{"compound": "Y4WN4", "space_group": "P4/nmm", "method": "r2SCAN meta-GGA", "formation enthalpy [eV/atom]": -1.69}
{"compound": "AgCuZnSiTe4", "space_group": "I-4", "method": "HSE06 hybrid DFT", "average volume per atom [Å³/atom]": 28.5}